DFT results

crystal	symmetry	functional	result
BaAuAl6	P4/mmm	r²SCAN	permittivity at 633 nm (ε1) 8.6; permittivity at 633 nm (ε2) 22
C18H18Br2N2O2	P-1	r2SCAN+rVV10 shifted to the HSE06 gap	refractive index at 589 nm (at 32° from b) 1.57; refractive index at 589 nm (at 26° from a) 1.86; refractive index at 589 nm (at 20° from c) 2.03
WMo11	Immm, #71	r²SCAN	mean Bader charge (W) -0.18 e; mean Bader charge (Mo) 0.02 e
Ca2Au	C2/m	r²SCAN	colour CIELAB (L*) 87; colour CIELAB (a*) -2; colour CIELAB (b*) 10; colour CIELAB (C*) 10
Sr2CaPd2	Immm, #71	r²SCAN	permittivity at 633 nm (ε1) -5.5; permittivity at 633 nm (ε2) 8.7
Nb3SIBr3Cl3	P3m1, #156	r2SCAN+rVV10	field gradient Vzz (Nb) -10.8 ×10²¹ V/m²; field gradient's asymmetry (Nb) 0.05; quadrupole coupling size (Nb) 83.9 MHz; highest NQR line (Nb) 14.0 MHz; field gradient Vzz (S) -2.19 ×10²¹ V/m²; field gradient's asymmetry (S) 0.00
Y2Pd5Ga4	Fmmm, #69	r²SCAN	volume 18 Å³ per atom
Sr2HfCl8	C2/m, #12	r2SCAN+rVV10 shifted to the HSE06 gap	refractive index at 589 nm (along b) 1.77; refractive index at 589 nm (at 13° from c) 1.79; refractive index at 589 nm (at 24° from a) 1.82
BaBOF3	P2_1/c, #14	r²SCAN	elastic constant (C46) -2.2 GPa
Nd3CuSnS7	P6_3, #173	r2SCAN shifted to the HSE06 gap	refractive index at 589 nm (across c) 2.78; refractive index at 589 nm (along c) 2.70
Pd3As2S8	P-3m1, #164	r2SCAN+rVV10	mean Bader charge (Pd) 0.40 e; mean Bader charge (As) 1.15 e; mean Bader charge (S) -0.44 e
C10H5Ag2N3O4	Cc, #9	r2SCAN+rVV10 shifted to the HSE06 gap	onset of direct absorption at 1 per μm 3.38 eV; calculated onset above band gap 0.13 eV; onset of direct absorption at 10 per μm 3.63 eV; direct absorption at 589 nm 0.00 per μm; efficiency of an ideal solar cell 0.5 μm thick by direct absorption 1.9 %